First-principles data

Bi$_3$As in Cm was studied in GGA-PBE (remark: doubtful), where its mean density of states in a window of roughly ±0.2 eV centred on E$_F$ equals 0.082 states/eV per atom.

PbPt$_6$Sb in P4/mmm (+1.5% [110] uniaxial strain) was studied in r2SCAN meta-GGA, where its mean density of states in a window of roughly ±0.2 eV centred on E$_F$ equals 0.464 states/eV per atom, its strain energy per atom equals 1.017 meV per atom and its applied uniaxial stress (σ > 0 for tension) equals 0.919 GPa.

Al$_2$NBr in P-6m2 was studied in r2SCAN meta-GGA, where its mean density of states in a window of roughly ±0.2 eV centred on E$_F$ equals 0.093 states/eV per atom.

InAlO2 in R3m (at 4.5 GPa) was studied in GGA-PBE, where its mean density of states in a window of roughly ±0.2 eV centred on E$_F$ equals 0.064 states/eV per atom.